Simulation summary

compound & symmetry & method & result \\
\hline
MgNiO$_{3}$ & P$\bar{3}$1c & r2SCAN+rVV10 & net magnetic moment μ 0.00 μB/atom \\
K2Ba10Si4O18(O2) & P4/m & r2SCAN & formation energy per atom -2.91 eV per atom \\